Computed values

HSE06 hybrid DFT run on cubic Sn2Sc6C (Fm-3m), fixed Sc6Sn2O cell finished: density of states within about 0.2 eV of the Fermi level = 0.831 states/eV per atom
HSEsol run on Y3B2 (R-3m) finished: density of states within about 0.2 eV of the Fermi level = 0.769 states/eV per atom